Computed values

## strontium lead selenide (SrPb5Se6) (space group C2/m)
HSE06 hybrid DFT results
average distance from the Se site to its 6 nearest neighbors: 3.097 Å

## SrZnSeO5 (space group C2/c)
HSE06 hybrid DFT results
average distance from the Se site to its 6 nearest neighbors: 1.802 Å

## Pb4SnSe5 (space group C2/m)
HSE06 hybrid DFT results
average distance from the Se site to its 6 nearest neighbors: 3.071 Å

## yttrium scandium indium selenide (YSc2In3Se6) (space group C2/m)
r2SCAN meta-GGA results
average distance from the Se site to its 6 nearest neighbors: 3.015 Å

## potassium actinium lanthanum selenide (K2AcLaSe4) (space group P2/m)
r2SCAN meta-GGA results
average distance from the Se site to its 6 nearest neighbors: 3.234 Å